Simulation summary

According to HSE06, Sr₃In₈Sn₃ (C2/m, monoclinic) has a density of states within about 0.4 eV of the Fermi energy of 0.329 states/eV per atom. According to GGA-PBEsol, K3Na3Cd3Sn2PbS12 (C2) (remark: doubtful: it relaxed to a cell whose proportions differ from the given one's by over 8%) has a volume of 27 Å³ per atom. According to r²SCAN, a substitutional selenium impurity at the silver site in chalcopyrite silver indium sulfide (1 in 8) has an a of 5.948 Å, a unit-cell edge length c of 11.23 Å and a per-atom volume change ΔV/V_0 of 0.829 %. At the AM05 level, a substitutional calcium impurity at the magnesium site (13-fold site) in anticotunnite magnesium silicide (1 in 32) shows a density of states within about 0.4 eV of the Fermi energy of 0.230 states/eV per atom. At the TASK level, the (110) surface of SrCaSn (F-43m) (13.6 Å film) shows an electron affinity χ of 2.0 eV. At the SevenNet-l3i5+D3(BJ) (machine-learned potential) level, In₂HfSiO₇(0 1 0) surface (Cm, monoclinic) (13.2 Å film) shows an E_surf of 1.2 J m⁻². According to LDA, Ba₂PbSc₄O₉ (R3̄m, rhombohedral) has a direction-averaged hole mass m_h (harmonic mean) of 1.293 m₀. According to HSE06, a neutral rhodium-site vacancy in Ca₂RhIn₃ (P6₃/mmc, hexagonal) (36-atom cell) has a density of states within about 0.4 eV of the Fermi energy of 0.406 states/eV per atom. At the LDA level, Ga2NAs (Pm) shows a density of states within about 0.4 eV of the Fermi energy of 0.104 states/eV per atom. According to GGA-PBEsol, InGa₂Sn(1 0 1) surface (P4/nmm, tetragonal) (12.3 Å film) (remark: doubtful) has a density of states within about 0.2 eV of the Fermi energy of 0.471 states/eV per atom. At the r2SCAN+SOC level, CaSc₂Pd₂ (P4/mbm, tetragonal) (remark: doubtful) shows a density of states within about 0.2 eV of the Fermi energy of 0.708 states/eV per atom. At the PET-OMat-S (machine-learned potential) level, neutral interstitial tin in TiSnTaS₆ (Cm, monoclinic) (27-atom cell, from the pure elements) (remark: doubtful: it includes the strain energy of another functional's geometry) shows a defect formation energy of 1.1 eV. At the r2SCAN+rVV10 level, a neutral nitrogen interstitial defect in CaPdIn₅ (P4/mmm, tetragonal) (28-atom cell, from the pure elements) (remark: doubtful) shows a defect formation energy of 0.5 eV. At the HSEsol level, Ca₂SnSe₄(0 1 0) surface (Pbam, orthorhombic) (5.8 Å film) (remark: doubtful: it includes the strain energy of another functional's geometry) shows an E_surf of 0.7 J m⁻². According to r²SCAN, a neutral Pb vacancy in Cs2PbCl2At2 (I4/mmm) (35-atom cell, from the pure elements) has a defect formation energy of 3.7 eV. At the PET-OMat-S (machine-learned potential) level, Ti₈Fe₆IrRh (I4/mmm, tetragonal) shows a bulk modulus K of 181 GPa.